Calculated properties

(11-1) ordered K0.25Na0.75GaTe2 surface (space group P2_1), against: water
functional: band alignment in G0W0 (on r²SCAN's bands)
remark: from the mean of two faces 1.2 eV apart; about 0.3 eV less on a face of like energy
margin for making hydrogen at pH 7 by G0W0: 0.65 eV
limiting margin for splitting neutral water by G0W0: 0.65 eV

(100) LiGeSe2 surface (space group P2_1/c), against: water
functional: band alignment in G0W0 (on r²SCAN's bands)
remark: about 1.4 eV less on a face of like energy
margin for making hydrogen at pH 7 by G0W0: 0.53 eV
limiting margin for splitting neutral water by G0W0 at the most stable face: 0.53 eV

(11-20) HfZnN2 surface (space group P3m1), against: water
functional: band alignment in G0W0 (on r²SCAN's bands)
remark: a learned potential puts a cut that couldn't be used 0.16 J/m² lower
margin for making hydrogen at pH 7 by G0W0: 2.33 eV
margin for making oxygen at pH 7 by G0W0: -0.17 eV
limiting margin for splitting neutral water by G0W0 at the most stable face: -0.17 eV

Cs2HfI4Cl2 (space group I4/mmm), (101) surface, against: water
functional: band alignment in G0W0 (on r²SCAN's bands)
remark: about 0.3 eV less on a face of like energy; the crystal distorts in a learned potential
margin for making hydrogen at pH 7 by G0W0: 1.13 eV
limiting margin for splitting neutral water by G0W0 at the most stable face: 1.13 eV